Computed values

Stillinger-Weber (force field) run on monoclinic Zn3Cd3SeTe5 (Cm, No. 8) finished: bulk modulus = 54 GPa
PET-MAD-S 1.6 (machine-learned potential) run on tetragonal WRbN2F (P4/mmm, No. 123) finished: bulk modulus = 151 GPa